formula & symmetry & system & functional & result \\
\hline
BN & P-6m2 & - & at 0 K, r2SCAN & largest component of the clamped Pockels tensor 4.51 pm/V; highest clamped EO figure of merit n³r 37.0 pm/V; constant-strain n³r normalised by the permittivity along the field for the most favourable direction 6.65 pm/V \\
Sr$_3$Cu$_2$O$_4$Br$_2$ & I4/mmm & - & r2SCAN, for the best-conducting or the mean polarisation & ħω at interband Im ε = 1 (best-conducting or mean polarization) 1.57 eV; energy of the first plasmon for the polarisation of highest conductivity or averaged over polarisations 1.58 eV \\
Tl4ICl3 & Im-3m & - & r2SCAN+rVV10 & crystal density 7.28 g cm⁻³; E$_{compound}$ − E$_{competing}$ phases 41 meV/atom; E$_{coh}$ per atom 2.90 eV per atom \\
Cu$_3$TaTe$_4$ (copper tantalum telluride) & P$\bar{4}$3m & gap: HSE06, wavelength: 1550, thickness: 500 & r2SCAN+rVV10 with independent particles and HSE06's gap, at 1550 nm & refractive index at 1550 nm (for photon energies below the direct gap) 3.10; optical birefringence at λ = 1550 nm (provided ħω is below the direct bandgap) 0.000 \\
gallium beta-alumina (GaAl$_{11}$O$_{17}$) & - & - & r2SCAN+rVV10 & crystal density 3.46 g cm⁻³; E$_{compound}$ − E$_{competing}$ phases 79 meV/atom; E$_{coh}$ per atom 6.37 eV per atom \\
La$_4$AsP$_3$ & Pm$\bar{3}$m & temperature: 300, doping: 20 & a relaxation time of 10 fs in r2SCAN with spin-orbit coupling & doping-optimized n-type power factor at 300 K for a 10 fs scattering time 7.7 μW/(cm K²); maximum p-type power factor at 300 K (τ = 10 fs) 6.8 μW/(cm K²) \\
ramsdellite TiO$_2$ & Pnma & - & r2SCAN+rVV10 & pressure coefficient of the mean refractive index 6.87 10⁻³ per GPa; maximum stress-optic coefficient 22.7 per TPa; largest longitudinal-mode acousto-optic figure of merit 11.51 10⁻¹⁵ s³/kg; largest Brillouin scattering figure of merit n⁷p²/ρv 738.1 10⁻⁹ m² s/kg \\
KNaNiO$_3$ (potassium sodium nickel oxide) & Cmcm & - & r2SCAN+U & crystal density 3.56 g cm⁻³; E$_{compound}$ − E$_{competing}$ phases 137 meV/atom \\
CuAlSi$_2$As$_4$ & I$\bar{4}$ & gap: HSE06, wavelength: 589, thickness: 500 & r2SCAN with independent particles and HSE06's gap, at long wavelengths & n(0) (IPA) 3.35; zero-frequency birefringence at the independent-particle level 0.042 \\
In$_6$Te$_5$Se$_4$ & P31m & - & DFT (PBE) & computed energy band gap 0.71 eV \\
Sc-Ru-Os compound Sc$_2$RuOs & Fm$\bar{3}$m & - & DFT (r2SCAN) & avg. imaginary dielectric constant from band-to-band transitions (800–2500 nm) 6.7; spectrally averaged (700–1350 nm) volume-normalised absorption of a small nanosphere in water 9.0 μm² per μm³; spectrally averaged (400–700 nm) volume-normalised absorption of a small nanosphere in water 16.2 μm² per μm³ \\
TlBiZr2Cl4 & P-6m2 & - & r2SCAN+rVV10, for the best-conducting or the mean polarisation & energy of the first plasmon for the polarisation of highest conductivity or averaged over polarisations 5.27 eV \\
Lu-Au-Hg compound Lu$_2$Au$_3$Hg & P4mm & - & linear response in PBEsol & electron-phonon coupling constant 0.22 \\
Ba-Rh-Pb-Bi compound BaRhPbBi & Cmcm & - & anisotropic Eliashberg theory in PBEsol & superconducting critical temperature T$_c$ (anisotropic Migdal–Eliashberg) 0.8 K \\
Cs$_3$BeH$_5$ (cesium beryllium hydride) & I4/mcm & - & r2SCAN+rVV10 & formation energy per atom -0.38 eV per atom \\
ZrCuSi & P63/mmc & - & DFT (PBEsol) & magnetic moment 0.00 μB/atom \\